NaIrSe2 (R3m) / HSE06 / computed E_gap: 1.64 eV
Ba3Mg3SbAs2H3 (R3) / PBEsol (remark: without LO-TO splitting) / top zone-centre optical mode: 915 1/cm
ordered Ba2Sb0.5As0.5 (Cmcm) / WC / computed E_gap: 0.00 eV
AgSrCO3F (P-6m2) / LDA / E_f: -2.08 eV atom⁻¹
ordered In0.6Al0.4As0.8Sb0.2 (R3m), in the unit cell of Ga3Al2As4Sb / PBEsol (remark: without LO-TO splitting) / top zone-centre optical mode: 394 1/cm
ZrRhNiZn (F-43m) / MACE-MPA-0 (machine-learned potential) / lowest optical phonon frequency at Γ (imaginary shown as negative): 135.7 1/cm
ordered CsO4I0.5Br0.5 (I-4m2), +1.5% equibiaxial strain in (001) / r2SCAN+D3(BJ)-ATM / volume: 21.2 A^3/atom
pyrochlore Sc2Si2O7 (Fd-3m) / AM05 / lowest optical phonon frequency at Γ (imaginary shown as negative): -46.32 1/cm
AgInTe2 (I-42m), -0.5% equibiaxial strain in (110) / DD-r2SCANH / computed E_g (direct): 1.955 eV [lab value: unstrained AgInTe2 (I-42d): smallest direct gap = 1.12 eV (300 K, absorption)]
BiCuSeO (P4/nmm), at 6 GPa / PET-OMAD-S (machine-learned potential) / volume: 15.8 A^3/atom
Sr2Au (Cmce) / HSE06 / computed E_gap: 0.00 eV
GaAl3BAs5 (R3m), +1.5% equibiaxial strain in (0001) / HSE06 / a: 3.956 Å / length of lattice vector c: 47.85 Å / mass density: 4.118 g/cm^3 / average distance from each atom to its closest neighbor: 2.358 Å / shortest bond length from As to its first coordination sphere: 2.072 Å / maximum first-shell As–neighbour separation r_max: 2.469 Å
Na3AgI3Br (Pm-3m) / r2SCAN / volume: 30.5 A^3/atom
CaSn2S3 (I4/mmm) / PBEsol / lowest optical phonon frequency at Γ (imaginary shown as negative): 54.60 1/cm
Hf2SnSe6 (P-3m1), +1.5% equibiaxial strain in (0001) / MGGAC / computed E_gap: 1.28 eV
W2TaSi6 (Fmmm) / PET-OMAD-S (machine-learned potential) (remark: without LO-TO splitting) / top zone-centre optical mode: 402 1/cm